Computed values

Calculations on Fe3Al2B3O12 in Ia-3d with r²SCAN+U yield an elastic shear modulus of 133 GPa and an elastic modulus of 338 GPa.

Calculations on CsNbO$_5$Ti in C2/m with DFT-r2SCAN yield an elastic shear modulus of 38 GPa and an elastic modulus of 97 GPa.